Calculated properties

1. Ba3SrPd2Au intermetallic [R3m]: PET-OMAD-S (machine-learned potential) E_f -0.44 eV/atom
2. IrNi5 intermetallic [Cm], (010) surface plane, d_slab = 3.8 Å: DFT (r2SCAN) (remark: doubtful: the cell isn't fully relaxed) D(E) averaged from about 0.2 eV below to about 0.2 eV above EF 0.912 states/eV per atom, spin polarisation near the Fermi level -62.10 %, largest on-site spin moment 1.368 Bohr magnetons
3. Ti5Rh4Pt intermetallic [P4/mmm]: hybrid DFT (HSE06) (remark: doubtful: it includes the strain energy of another functional's geometry) E_f -0.91 eV/atom
4. ordered ScTe0.25Se0.75 [Pm-3m]: DFT (r2SCAN) V/N 21.8 Å³ per atom